Computed values

[DD-PBE0] one extra H2O molecule (intact or dissociated into two OH groups) in amorphous In-Ga-Zn-O (In:Ga:Zn = 2:1:3), at a site beside a void where it rests at charge 0 as two hydroxyls, with O bonded to Zn at 2.01 Å, In at 2.18 Å, In at 2.30 Å, and O bonded to Zn at 1.92 Å, In at 2.13 Å, Fermi level at the conduction band minimum, against water vapour (remark: a learned potential made the glass; not checked against measurements, and a related check on crystals missed; without dispersion; one site in one model): formation energy (charge 0) = -0.85 eV
[RPBE] Σ41 (443)[1-10] symmetric tilt grain boundary in bcc Mo (remark: not checked against measurements): work of separation = 3.79 J/m²
[B2GP-PLYP-D3(BJ)//ωB97X-D3(BJ)] gaseous Ge(SH)3, name: tris(sulfanyl)germanium (remark: not checked against measurements): vertical ionization energy = 7.93 eV, adiabatic ionization energy = 6.96 eV, vertical electron affinity = 1.98 eV, adiabatic electron affinity = 2.79 eV, anion vertical detachment energy = 3.51 eV
[HSE06 on r²SCAN+rVV10 geometries] Mg and Zr co-doped wurtzite GaN (8.33% and 8.33% of cation sites, respectively), (0001) film at -2% biaxial strain, one quasi-random Ga40Mg4Zr4N48 cell (remark: this method missed its lab check): calculated band gap (counting any defect levels) = 3.2 eV
[PBEsol + Boltzmann transport with a constant relaxation time] α-Ti in P63/mmc, r2SCAN structure (remark: the same calculation in r2SCAN missed its lab check on Hall coefficients for a constant mean free path; the lattice has imaginary phonons at 295 K in one or more functionals): ordinary weak-field Hall coefficient at 295 K (negative if electron-like) (field along a) = -1.15 ×10⁻¹⁰ m³/C, ordinary weak-field Hall coefficient at 295 K (negative if electron-like) (field along c) = 1.71 ×10⁻¹⁰ m³/C, ordinary weak-field Hall coefficient at 295 K (negative if electron-like) (averaged over directions) = -0.201 ×10⁻¹⁰ m³/C
[ωB97M-V//r²SCAN+rVV10] SiH3 adsorbed on clean Si(100)-(2×2), primitive cell, buckled dimers, coverage 0.85 per nm², intact (remark: the same calculation in r2SCAN+rVV10 missed its lab check; at best metastable, as a reacted form is lower in r2SCAN+rVV10): adsorption energy (negative if bound) = -2.81 eV
[r2SCAN] amorphous InGaZnO4 (cooled at 270 K/ps), O atom (bonded to 1 In, 1 Ga and 1 Zn; 2.11 Å from the defect) at interstitial H (charge +1; as a hydroxyl; nearest metals Ga at 2.4 Å, Zn at 2.4 Å, Zn at 2.6 Å, Zn at 2.9 Å and Zn at 3.2 Å) (remark: not checked against measurements; a learned potential made the glass; without the cell's charged background, about 0.2 eV higher per unit of positive charge; with the core hole its sign may differ): initial-state O 1s binding-energy shift (relative to its element's mean in the defect-free film) = -0.24 eV, initial-state O 1s binding-energy shift (relative to the same atom without the defect) = 0.16 eV
[rev-vdW-DF2] CoCp(CO)2 adsorbed on Ir(111), with a quarter layer of O in fcc hollows (2×2), coverage 0.98 per nm², reacted: split into CoC6H5O (on Ir) and CO (on Ir), 1 Co-C bond opened (remark: not checked against measurements; other products may be lower): reactive adsorption energy from the gas (negative if exothermic) = -2.87 eV
[transition-state theory on rev-vdW-DF2//r²SCAN+rVV10] bare Cu(111), reaction HfCl4 → HfCl3* + Cl* at a full inhibitor layer of ethanethiol (bound by EtSH → C2H5S* + ½ H2; 6.1 per nm²), 1.48 nm² cell, gas at 10 Pa (remark: not checked against measurements; from a constrained structure, not a true saddle; includes a rearrangement of the surface; the inhibitors move aside, over an unknown barrier; with estimated vibrations): log10 of the rate constant of the reaction from the adsorbed state in s⁻¹ (250 °C) = 3.6
[r²SCAN+rVV10] Hf0.5Zr0.5O2 (polar orthorhombic, No. 29) doped with Y and Ta on 6.25% and 6.25% of the cation sites respectively, (001) film at 0% biaxial strain, one quasi-random Hf14Zr14Y2Ta2O64 cell, single domain, axis 1 the long one and 3 along the polarization as counted from fluorite: clamped-ion piezoelectric constant e33 = 0.64 C/m², internal-strain part of the piezoelectric constant e33 = -2.18 C/m², clamped-ion elastic constant C33 = 437 GPa
[PBEsol] HfO2:Ce (Pca2₁, Ce on 6.25% of cation sites), (111) film at -1% biaxial strain, one quasi-random Hf30Ce2O64 cell, single domain, axis 1 the long one and 3 along the polarization as counted from fluorite (remark: not checked against measurements): elastic constant C11 = 400 GPa, elastic constant C22 = 399 GPa, elastic constant C33 = 386 GPa, elastic constant C23 = 140 GPa, elastic constant C13 = 131 GPa, elastic constant C12 = 165 GPa
[RPBE on r²SCAN+rVV10 geometries] one cobalt atom on free-standing monolayer 1H-MoTe2 with oxygen in place of one tellurium of the upper face (remark: not checked against measurements): barrier to pass through the sheet from where it lands (from above) = 0.72 eV, barrier to pass through the sheet from where it lands (from below) = 0.17 eV, barrier to pass through the sheet from its deepest site = 0.96 eV
[HSE06 (partly with r²SCAN force constants) + T-matrix and Boltzmann transport] C in Fd-3m, Ce on C's site, charge +2, no free-carrier scattering, 1e20 defects/cm³ (remark: the same calculation in r2SCAN missed its lab check on dopants that give free carriers; from a small supercell, whose images affect the defect strongly): mean phonon-defect scattering rate from the force-constant change alone (4 THz) = 0.35 ns⁻¹, mean phonon-defect scattering rate from the force-constant change alone (6 THz) = 1.8 ns⁻¹, mean phonon-defect scattering rate from the force-constant change alone (8 THz) = 6.3 ns⁻¹, mean phonon-defect scattering rate from the force-constant change alone (12 THz) = 51 ns⁻¹, mean phonon-defect scattering rate from the force-constant change alone (16 THz) = 200 ns⁻¹, mean phonon-defect scattering rate from the force-constant change alone (24 THz) = 140 ns⁻¹
[PBE0-D3(BJ)//ωB97X-D3(BJ)] gaseous WH2Cl3, name: trichlorodihydridotungsten (remark: not checked against measurements; a structure keeps a stray imaginary mode): vertical ionization energy = 8.42 eV, adiabatic ionization energy = 8.20 eV, vertical electron affinity = 1.69 eV, adiabatic electron affinity = 2.20 eV
[r²SCAN+rVV10] Cu_n (n = 2) on an α-cristobalite SiO2(101) slab with 4.9 surface Si-H bonds per nm², lowest heaped or upright form: shortest Cu-Cu distance within the cluster = 2.19 Å, shortest distance to a surface O atom = 2.05 Å, net Bader charge on the cluster = 0.02 e, net Hirshfeld spin moment on the cluster = 0.0 μB, adhesion energy against the free cluster frozen in this shape (positive if bound) = 0.84 eV
[ωB97M-V//r²SCAN+rVV10] NH3 adsorbed on hydroxylated MgO(111), with 13.1 bridging OH per nm², coverage 1.09 per nm², intact (remark: not checked against measurements): adsorption energy (negative if bound) = -0.27 eV
[CCSD(T)//ωB97X-D3(BJ)] gas-phase dissociative ionization e⁻ + InMe → In⁺ + CH3 + 2 e⁻ (remark: not checked against measurements): thermochemical threshold energy at 0 K = 7.95 eV
[PBEsol (partly with r²SCAN force constants) + T-matrix] 3C-silicon carbide, Te_C, charge +2 (remark: not checked against measurements; the defect's scattering is probably a little low; a weak resonance can come from the cell's size): resonant phonon-scattering frequency = 3.8 THz
[B3LYP-D4/C-PCM with 12 explicit outer waters] [MoO3(C2H4O2)(H2O)]2− in water, octahedral, singlet, ligand bound by 2 alcohol O; ligand, in any protonation state: ethylene glycol: mean bond length from Mo to the ligand's alcohol O = 2.117 Å, mean bond length from Mo to oxo = 1.757 Å, mean bond length from Mo to water = 2.562 Å, number of hydrogen bonds donated to the outer waters = 2, number of hydrogen bonds accepted from the outer waters = 8
[RPBE on rescaled PBEsol geometries] nickel in Fm-3m, solute Ag on the (111) surface, unreconstructed, with the A step (close-packed, with a square microfacet), on the vicinal (557) surface with terraces 12.0 Å wide, one Ag per 7.3 Å of step (remark: not checked against measurements): binding energy to the step (from its best terrace site to its best step site, positive if it gathers at steps) = 0.43 eV, change in the step energy per length (on moving the Ag from the terrace to the step) = -57 meV/Å, log10 of the ratio of its best step site's occupancy to its best terrace site's (dilute Boltzmann estimate at 25 °C) = 7.3, log10 of the ratio of its best step site's occupancy to its best terrace site's (dilute Boltzmann estimate at 200 °C) = 4.6, log10 of the ratio of its best step site's occupancy to its best terrace site's (dilute Boltzmann estimate at 400 °C) = 3.2
[HSE06 + Boltzmann transport with a constant mean free path] Au3In2 in P-3m1, r2SCAN structure (remark: not checked against measurements; the lattice has imaginary phonons at 295 K in one or more functionals): transverse orbital magnetoresistance Δρ/ρ (averaged over three axes, with field times mean free path at 100 T nm) = 1.7 %, transverse orbital magnetoresistance Δρ/ρ (averaged over three axes, with field times mean free path at 1000 T nm) = 47 %, longitudinal orbital magnetoresistance Δρ/ρ (averaged over three axes, with field times mean free path at 100 T nm) = 0.92 %, longitudinal orbital magnetoresistance Δρ/ρ (averaged over three axes, with field times mean free path at 1000 T nm) = 20 %
[scalar-relativistic r²SCAN] isolated neutral K–Re diatomic system, lowest electronic state found, classical scattering by the repulsive part of the potential, by centre-of-mass energy (remark: not checked against measurements): momentum-transfer cross section (at 100 eV) = 4.24 Å², momentum-transfer cross section (at 300 eV) = 2.64 Å², momentum-transfer cross section (at 1000 eV) = 1.45 Å², momentum-transfer cross section (at 3000 eV) = 0.752 Å²
[transition-state theory on r²SCAN+rVV10 (no better than guessing on published processes)] amorphous Si3N4 with 4.3 NH2 and 4.3 NH per nm² versus amorphous SiO2 with 4.1 OH per nm², initial uptake of dichlorobis(cyclopentadienyl)hafnium with no inhibitor, precursor at 10 Pa (remark: this method missed its lab check on sticking probabilities; first steps on ideal surfaces, not a film's selectivity; one patch of a glass that a learned potential made; the reference surface relaxed to a lower form; the slab has a lower form; this approach missed its lab check on selectivity; uptake on SiO2 may be too low): log10 of the uptake rate on Si3N4 over that on SiO2 (250 °C) = -4.2, log10 of the uptake rate on Si3N4 over that on SiO2 (350 °C) = -3.1
[scalar-relativistic LDA] an isolated pair of neutral H and Lu atoms, lowest electronic state found, relative to the separate atoms (remark: not checked against measurements): interaction energy (0.07 Å apart) = 7825.1 eV, interaction energy (0.1 Å apart) = 4466.6 eV, interaction energy (0.125 Å apart) = 3068.3 eV, interaction energy (0.15 Å apart) = 2210.7 eV, interaction energy (0.2 Å apart) = 1240.1 eV, interaction energy (0.25 Å apart) = 749.8 eV